First-principles data

At the r2SCAN+rVV10 level, a Pca2_1 ZrO2 (011) slab in vacuum (8 cation layers) (polar axis c, with 1 × (O replaced by NH) on each face per 38 Å² cell, faces named by its polarization as cut) (remark: not checked against measurements; the film left that phase as it relaxed, and what it became depends on the search) shows a ⟨d(M–NH)⟩ for μ_3-NH on the P+ face of 2.27 angstrom, an average Bader charge qB of NH bridging 3 cations on the positively polarised face of -1.20 e, a mean bond length of oxygen with 3 cation neighbours on the positively polarised face of 2.15 angstrom and an average q_Bader of O bound to 3 cations (P+ face) of -1.32 e.
At the r2SCAN+rVV10 level, a free-standing (011) slab of monoclinic (P21/c) Hf0.5Zr0.5O2 with 8 cation layers (Hf and Zr in alternate planes, with 3 × (O replaced by NH) on each face per 38 Å² cell) (remark: not checked against measurements; sensitive to the arrangement of H) shows an average bond length d of NH with 3 cation neighbors on the lower-vacuum-level side of 2.30 angstrom, an average partial charge (Bader) on NH attached to 3 cations on the face where the vacuum level is lower of -1.25 e, an average bond length d of NH2 with 2 cation neighbors on the lower-vacuum-level side of 2.31 angstrom, an average partial charge (Bader) on NH2 attached to 2 cations on the face where the vacuum level is lower of -0.63 e, an average bond length of 3-fold coordinated O at the surface with the lower vacuum level of 2.12 angstrom and an average Bader charge QB of oxygen with 3 neighbouring cations at the face where the vacuum level is lower of -1.33 e.
At the r2SCAN+rVV10 level, a t-HfO2 (100) slab in vacuum (P42/nmc, 8 cation layers) (indexed on a 3.6 × 3.6 × 5.2 Å cell, with 1 × (O replaced by NH) on each face per 37 Å² cell) (remark: not checked against measurements; the film left that phase as it relaxed, and what it became depends on the search) shows a mean cation–NH bond distance for 3-fold coordinated NH at the surface of 2.25 angstrom, an average Bader charge on surface NH groups coordinated to 3 metal atoms of -1.20 e, an average bond length of 3-fold coordinated surface O of 2.12 angstrom and a mean QTAIM charge of surface O with 3 nearest-neighbour cations of -1.32 e.